| Formula | Symmetry | Method | Mean distance from K to its 9 nearest neighbours [Å] |
|---|---|---|---|
| orthorhombic ordered K1.5Rb0.5GeI4 | Amm2, orthorhombic | DFT-HSE06 | 3.955 |
| KGeH3 | P21/m | DFT-HSE06 | 2.924 |